First-principles data

compound, symmetry, system, method, remark, result, observed
PtNa2, "Cmcm, No. 63", under +1.5% of biaxial strain in the (10-10) plane, GGA-PBE, -, lattice parameter along the a axis 5.014 Å; unit-cell parameter c 6.226 Å, -
perovskite lutetium chromite(100) surface, -, 8.2 Å film, GGA-PBEsol, not the ground state, average distance from each atom to its closest neighbor 1.962 Å; height difference between the highest and lowest nuclei in the film 7.251 Å; smallest interatomic separation 1.861 Å, -
yttrium monosulfide, "Immm, No. 71", -, GGA-PBEsol, -, "D(E) averaged from about 0.4 eV below to about 0.4 eV above EF 0.423 states/eV per atom; direction-averaged Drude plasma frequency 7.015 eV; product of resistivity and electron mean free path, averaged over directions 9.477 10⁻¹⁶ Ω m²", -
InGa5S6, -, sheet, SCAN, -, computed E_gap 2.80 eV, -
SnPb3Ge4, I-42m, -, PET-OMAD-S (machine-learned potential), -, volume per atom 30.9 Å³/atom, -
tantala(010) surface, "Pmmn, No. 59", 6.5 Å film, LDA, -, conduction band minimum below the vacuum level 4.06 eV, Ta2O5 (phase not stated): electron affinity = 3.3 eV
gallium(II) telluride, -, "Sb replacing Te (SbTe) in a sheet, 1 in 18", GGA-PBE, -, workfunction 5.10 eV, -
caesium oxide(11-20) surface, "R-3m, No. 166", 12.8 Å film, GGA-PBE, -, surface energy γ 0.14 J/m², -